## rhombohedral CuSr2O2Br (R-3m), Li_Sr
DD-RSH-CAM results
transition level above valence band (0/-1): 2.88 eV
transition level below conduction band (0/-1): 2.64 eV

## C22H24CuN4O4 (P-1), (111) surface, ending in half a plane of H over half a plane of H and H
r2SCAN+rVV10 results
moment within spheres of topmost atoms (Cu): 0.63 μB

## w-aluminum nitride, Sc_Al–Zr_Al
r²SCAN results
lowest energy found relative to the nearest pair (charge +1, 4.37 Å apart): 0.00 eV

## monoclinic Mo2InBi3O12 (C2/c), Sn_In
r2SCAN with HSE06 band edges results
remark: further charges may be stable
unpaired electrons (charge +1): 0.00
unpaired electrons (charge 0): 1